First-principles data

PW6B95-D3(BJ)//ωB97X-D3(BJ) run on gaseous Re(SiH2Cl)Cl4 (remark: the singlet is spin-contaminated, so the true gap may be twice this; strong spin-orbit coupling is left out) finished: singlet energy relative to the triplet = 26.7 kJ mol⁻¹
r2SCAN-D4//ωB97X-D3(BJ) run on gaseous Ni(EtCp)(CH3) (remark: the singlet is spin-contaminated, so the true gap may be twice this) finished: singlet energy relative to the triplet = 27.5 kJ mol⁻¹
PW6B95-D3(BJ)//ωB97X-D3(BJ) run on gaseous RhO(acac)(cod), acac: acetylacetonate, cod: 1,5-cyclooctadiene (remark: the singlet is spin-contaminated, so the true gap may be twice this) finished: singlet energy relative to the triplet = 22.7 kJ mol⁻¹
ωB97M-V//ωB97X-D3(BJ) run on gaseous Mo(NH2NH)I3 (remark: the singlet is spin-contaminated, so the true gap may be twice this) finished: singlet energy relative to the triplet = 32.7 kJ mol⁻¹
r2SCAN-D4//ωB97X-D3(BJ) run on gaseous Mo(PH2)Cl3 (remark: the singlet is spin-contaminated, so the true gap may be twice this) finished: singlet energy relative to the triplet = 39.8 kJ mol⁻¹